Computed values

Crystal & Space group & Method & Remark & Formation energy from the elements [eV atom⁻¹] & measured \\
\hline
Mo$_2$GaC & C2/m & DFT-PBEsol & doubtful: it relaxed to a cell whose proportions differ from the given one's by over 8% & -0.11 & - \\
CdZn4Se3Te2 & Imm2 & DFT (LDA) & - & -0.53 & - \\
As$_4$O$_7$ & P-1 & rVV10 & - & -1.19 & - \\
Au4In7Pd & P-43m & PET-OMAD-S (machine-learned potential) & - & -0.20 & - \\
ordered LiZn$_{0.5}$Cd$_{0.5}$InSe$_3$ & P1 & PBEsol+D3(BJ) & doubtful: it includes the strain energy of another functional's geometry & -0.69 & - \\
ordered GeS$_{0.25}$Te$_{0.75}$ & C2/m & DFT (LDA) & doubtful: it includes the strain energy of another functional's geometry & -0.09 & - \\
YNiZn$_4$ & R3m & hybrid DFT (HSE06) & - & -0.26 & - \\
Zr6WPt & I4/mmm & DFT-PBEsol & - & -0.21 & - \\
Ga2Se3 & Pnma & SCAN & doubtful: it includes the strain energy of another functional's geometry & -0.53 & Ga2Se3 (phase not stated): formation enthalpy = -406 kJ/mol (298 K, emf cell) \\
YTiAu$_2$Ge$_2$ & P3m1 & AM05 & doubtful & -0.61 & - \\
AlGaSe$_3$ & Cc & rMS-RPBEl & - & -0.70 & - \\
Mg$_2$Hg$_4$Te$_3$Se$_3$ & P1 & LAK & doubtful: it includes the strain energy of another functional's geometry & -0.38 & - \\
ordered Mg$_{0.75}$Zn$_{0.25}$Se & I-42m & WC & doubtful: it includes the strain energy of another functional's geometry & -1.08 & - \\
ordered La$_2$Se$_{1.5}$S$_{1.5}$ & Pmc2$_1$ & hybrid DFT (HSE06) & - & -2.36 & - \\
ZnScSe2 & P4/mmm & DFT (LDA) & - & -1.07 & - \\
W$_2$RuPt & P4/mmm & DFT (LDA) & - & -0.19 & - \\
Co$_2$NiAl$_3$ & P4/mmm & MACE-MPA-0 (machine-learned potential) & - & -0.62 & - \\
Pt$_6$AuAs & Fm-3m & DFT-PBEsol & - & 0.01 & - \\
BeMg3Te4 & P-43m & DFT (r2SCAN) & - & -0.87 & - \\
NbPtSi & Pnma & DFT (LDA) & - & -0.85 & - \\
PdAuZn & Cm & hybrid DFT (HSE06) & - & -0.46 & - \\
ordered Al$_{0.75}$In$_{0.25}$OCl & Fmm2 & SevenNet-0+D3(BJ) (machine-learned potential) & - & -2.23 & - \\
CuZn$_2$Al & Pmm2 & optB88-vdW & - & -0.03 & - \\
In7PSb6 & I-4m2 & rev-vdW-DF2 & doubtful: it includes the strain energy of another functional's geometry & -0.06 & - \\
ordered InSbS$_{1.5}$Te$_{1.5}$ & R-3m & optB88-vdW & doubtful: it includes the strain energy of another functional's geometry & -0.35 & - \\
K$_5$NCl$_2$ & R-3m & DFT (r2SCAN) & - & -0.87 & - \\
Sr$_2$IrRhN$_2$ & Pmmm & MACE-MPA-0 (machine-learned potential) & - & -0.47 & - \\
ScRhZn$_2$ & I4/mmm & DFT (r2SCAN) & - & -0.62 & - \\
Sr$_2$SbSnBi & P2$_1$/m & PET-MAD-S 1.6 (machine-learned potential) & - & -0.76 & - \\
ordered Ga$_{0.25}$Al$_{0.75}$P$_{0.75}$As$_{0.25}$ & R3m & vdW-DF3-opt1 & - & -0.56 & - \\
BaZrWO6 & P312 & DFT (LDA) & doubtful: it includes the strain energy of another functional's geometry & -3.19 & - \\
LaCuS$_2$ & R-3m & vdW-DF & doubtful: it includes the strain energy of another functional's geometry & -1.52 & - \\